Calculated properties

| Formula | Symmetry | Functional | Remark | Average electron effective mass [mₑ] |
|---|---|---|---|---|
| SrGeSSe | P4/mmm, tetragonal | r²SCAN | - | 0.18 |
| ordered Cs1.5Rb0.5AuSb | Pm, monoclinic | PBEsol+D3(BJ) | doubtful: it relaxed to a cell whose proportions differ from the given one's by over 8% | 0.32 |
| ordered CuIn0.5Ga0.5O2 | P2/m, monoclinic | PBEsol | - | 0.48 |
| ordered Rb0.5K0.5CaSb | P4mm, tetragonal | WC | doubtful | 0.24 |
| Al3PO7 | R3m, rhombohedral | TASK | - | 0.47 |
| PbMgCs2Te4 | I-42m, tetragonal | rMS-RPBEl | - | 0.74 |
| TiNa2Tl2Te4 | C222, orthorhombic | LDA | doubtful | 1.51 |
| AuLaBaS2Se | Cmcm, orthorhombic | r2SCAN+D4 | - | 0.88 |
| Y4Ba3O9 | R-3, rhombohedral | LDA | - | 0.45 |
| Sr4SbPBr2 | I-4m2, tetragonal | MS-B86bl | - | 0.43 |
| KTlRb2H4 | Cmmm, orthorhombic | LDA | - | 0.43 |
| CdBaS2O8 | R-3, rhombohedral | HSE06 | - | 0.59 |
| ordered Cs0.5Rb0.5Br0.75I0.25 | Cmmm, orthorhombic | WC | - | 0.37 |
| Ta2SrPb3O9 | P63/m, hexagonal | r²SCAN | - | 2.78 |
| Cd3ZnTe4 | Pmm2 | r²SCAN | - | 0.10 |
| NaRhSe2 | R-3m | r²SCAN | - | 0.31 |